Computed values

With DFT-r2SCAN, we obtain for La3Rh2Cu2Ge4 in Immm a mean Bader basin volume (La) of 22.1 Å³, a mean Bader basin volume (Rh) of 18.9 Å³, a mean Bader basin volume (Cu) of 18.3 Å³ and a mean Bader basin volume (Ge) of 20.6 Å³.
Calculations on LaGe in Cmcm with DFT-r2SCAN yield a mean Bader basin volume (La) of 25.4 Å³ and a mean Bader basin volume (Ge) of 28.5 Å³.